First-principles data

TiRh2In (space group Fm-3m), fixed MgRh2In cell | SG4 (remark: without LO-TO splitting) | highest optical phonon frequency at Γ: 204 1/cm
TaTi2SiC4 (space group P3m1) | r2SCAN | volume per atom: 12.6 Å³ per atom